First-principles data

According to r2SCAN+rVV10, silver(I) fluorosulfate (C2/m) has a F 2p electron count per atom (filled states) of 5.4 and an occupied F 2p band center relative to the valence band maximum of -6.04 eV. At the r²SCAN level, La3PdSn3 (C2/m) shows a Sn 5s electron count per atom (filled states) of 1.3, a band center ε_5s − E_F of occupied Sn states of -7.39 eV, a Sn 5p electron count per atom (filled states) of 2.8 and a band center ε_5p − E_F of occupied Sn states of -2.12 eV. At the r²SCAN level, Y3Zn4Ga4 (Immm) shows a Ga 4p electron count per atom (filled states) of 3.0 and a band center ε_4p − E_F of occupied Ga states of -2.54 eV. At the r²SCAN level, SrScAsH2 (Cmcm) shows a Sc 3d electron count per atom (filled states) of 1.7, a band center ε_3d − E_F of occupied Sc states of -2.69 eV, an As 4s electron count per atom (filled states) of 1.6, a band center ε_4s − E_F of occupied As states of -10.57 eV, an As 4p electron count per atom (filled states) of 4.3 and a band center ε_4p − E_F of occupied As states of -2.37 eV. At the r2SCAN+rVV10 level, K2YNpTe4 (P2/m) shows a Te 5s electron count per atom (filled states) of 1.7, an occupied Te 5s band center relative to the valence band maximum of -10.48 eV, a Te 5p electron count per atom (filled states) of 4.8 and an occupied Te 5p band center relative to the valence band maximum of -2.08 eV. At the r²SCAN level, Co2NiSb6 (P-31m) shows a Co 3d electron count per atom (filled states) of 8.1, a band center ε_3d − E_F of occupied Co states of -1.64 eV, a Ni 3d electron count per atom (filled states) of 8.9, a band center ε_3d − E_F of occupied Ni states of -2.29 eV, a Sb 5s electron count per atom (filled states) of 1.7 and a band center ε_5s − E_F of occupied Sb states of -9.26 eV. At the r²SCAN level, Y2Rh5Zn2Sn (P4/mbm) shows an Y 4d electron count per atom (filled states) of 2.0, a band center ε_4d − E_F of occupied Y states of -2.61 eV, a Rh 4d electron count per atom (filled states) of 8.5, a band center ε_4d − E_F of occupied Rh states of -2.10 eV, a Zn 3d electron count per atom (filled states) of 9.9 and a band center ε_3d − E_F of occupied Zn states of -7.20 eV. At the r²SCAN level, CaPbAc2O6 (P21/c) shows an Ac 5f electron count per atom (filled states) of 0.4, an occupied Ac 5f band center relative to the valence band maximum of -1.51 eV, an O 2p electron count per atom (filled states) of 4.9 and an occupied O 2p band center relative to the valence band maximum of -1.37 eV. According to r²SCAN, Sr2Pd6CuSi (C2/m) has a Pd 4d electron count per atom (filled states) of 9.5, a band center ε_4d − E_F of occupied Pd states of -2.76 eV, a Cu 3d electron count per atom (filled states) of 9.8, a band center ε_3d − E_F of occupied Cu states of -2.40 eV, a Si 3p electron count per atom (filled states) of 2.7 and a band center ε_3p − E_F of occupied Si states of -3.82 eV. At the r2SCAN+rVV10 level, AgTeSe (P1) shows an Ag 4d electron count per atom (filled states) of 9.8, an occupied Ag 4d band center relative to the valence band maximum of -3.82 eV, a Te 5s electron count per atom (filled states) of 1.9, an occupied Te 5s band center relative to the valence band maximum of -11.44 eV, a Te 5p electron count per atom (filled states) of 3.9 and an occupied Te 5p band center relative to the valence band maximum of -3.30 eV. According to r²SCAN, Ag2SbO4 (P4122) has an Ag 4d electron count per atom (filled states) of 9.7, an occupied Ag 4d band center relative to the valence band maximum of -2.42 eV, a Sb 5s electron count per atom (filled states) of 0.7, an occupied Sb 5s band center relative to the valence band maximum of -8.96 eV, a Sb 5p electron count per atom (filled states) of 1.1 and an occupied Sb 5p band center relative to the valence band maximum of -5.70 eV. At the r²SCAN level, BaAg2O3 (Pmmn) shows an Ag 4d electron count per atom (filled states) of 9.4, a band center ε_4d − E_F of occupied Ag states of -4.13 eV, a Ba 5p electron count per atom (filled states) of 5.9, a band center ε_5p − E_F of occupied Ba states of -11.75 eV, an O 2p electron count per atom (filled states) of 5.1 and a band center ε_2p − E_F of occupied O states of -3.08 eV. At the r²SCAN level, Fe2IrPd (P4/mmm) shows a Fe 3d electron count per atom (filled states) of 6.5, a band center ε_3d − E_F of occupied Fe states of -3.73 eV, an Ir 5d electron count per atom (filled states) of 8.1, a band center ε_5d − E_F of occupied Ir states of -3.56 eV, a Pd 4d electron count per atom (filled states) of 9.3 and a band center ε_4d − E_F of occupied Pd states of -3.50 eV. According to r²SCAN, pyrochlore gadolinium hafnate has a Gd 5d electron count per atom (filled states) of 1.1, an occupied Gd 5d band center relative to the valence band maximum of -2.67 eV, a Gd 4f electron count per atom (filled states) of 7.1, an occupied Gd 4f band center relative to the valence band maximum of -2.68 eV, a Hf 5d electron count per atom (filled states) of 1.7 and an occupied Hf 5d band center relative to the valence band maximum of -3.14 eV. At the r²SCAN level, BaMnCoAs2 (I-4m2) shows an As 4s electron count per atom (filled states) of 1.7, a band center ε_4s − E_F of occupied As states of -11.09 eV, an As 4p electron count per atom (filled states) of 4.4 and a band center ε_4p − E_F of occupied As states of -3.06 eV. At the r2SCAN+U+rVV10 level, V2OF7 (Cm) shows a V 3d electron count per atom (filled states) of 2.7, an occupied V 3d band center relative to the valence band maximum of -4.50 eV, an O 2p electron count per atom (filled states) of 4.4, an occupied O 2p band center relative to the valence band maximum of -3.03 eV, a F 2p electron count per atom (filled states) of 5.5 and an occupied F 2p band center relative to the valence band maximum of -4.22 eV. At the r²SCAN level, Ba3Al2F12 (Pnnm) shows a Ba 5p electron count per atom (filled states) of 5.9, an occupied Ba 5p band center relative to the valence band maximum of -8.82 eV, an Al 3p electron count per atom (filled states) of 0.5, an occupied Al 3p band center relative to the valence band maximum of -4.00 eV, a F 2p electron count per atom (filled states) of 5.8 and an occupied F 2p band center relative to the valence band maximum of -2.12 eV. At the r2SCAN+rVV10 level, Ga2PaBr6 (R-3) shows a Ga 4s electron count per atom (filled states) of 2.0, an occupied Ga 4s band center relative to the valence band maximum of -4.44 eV, a Ga 4p electron count per atom (filled states) of 0.8, a Pa 6d electron count per atom (filled states) of 2.3, a Pa 5f electron count per atom (filled states) of 1.8 and an occupied Pa 5f band center relative to the valence band maximum of -1.33 eV. At the r²SCAN level, TmFe6Ge6 (Immm) shows a Ge 4p electron count per atom (filled states) of 3.0 and a band center ε_4p − E_F of occupied Ge states of -4.15 eV. At the r²SCAN level, SrIrPd2Ga4 (R-3m) shows a Ga 4p electron count per atom (filled states) of 2.2 and a band center ε_4p − E_F of occupied Ga states of -3.48 eV. According to r2SCAN+rVV10, Ga2(SO4)(TeO3)(OH)2 (P21/m) has a Te 5s electron count per atom (filled states) of 1.5, an occupied Te 5s band center relative to the valence band maximum of -7.96 eV, a Te 5p electron count per atom (filled states) of 1.8, an occupied Te 5p band center relative to the valence band maximum of -4.23 eV, a S 3p electron count per atom (filled states) of 1.2 and an occupied S 3p band center relative to the valence band maximum of -5.81 eV. At the r2SCAN+U level, Tl2NpF6 (P42/mnm) shows a Tl 6s electron count per atom (filled states) of 1.9, an occupied Tl 6s band center relative to the valence band maximum of -2.88 eV, a Tl 6p electron count per atom (filled states) of 0.4, an occupied Tl 6p band center relative to the valence band maximum of -4.10 eV, a Np 6d electron count per atom (filled states) of 1.2 and an occupied Np 6d band center relative to the valence band maximum of -4.52 eV. According to r²SCAN, CsHg2F8 (Immm) has a Cs 5p electron count per atom (filled states) of 6.0, a band center ε_5p − E_F of occupied Cs states of -5.36 eV, a Hg 5d electron count per atom (filled states) of 9.3, a band center ε_5d − E_F of occupied Hg states of -6.47 eV, a F 2p electron count per atom (filled states) of 5.6 and a band center ε_2p − E_F of occupied F states of -3.00 eV. According to r²SCAN, Ca3Pd3Ga2 (Cmcm) has a Pd 4d electron count per atom (filled states) of 9.5, a band center ε_4d − E_F of occupied Pd states of -3.16 eV, a Ga 4s electron count per atom (filled states) of 1.5, a band center ε_4s − E_F of occupied Ga states of -6.26 eV, a Ga 4p electron count per atom (filled states) of 2.5 and a band center ε_4p − E_F of occupied Ga states of -2.56 eV.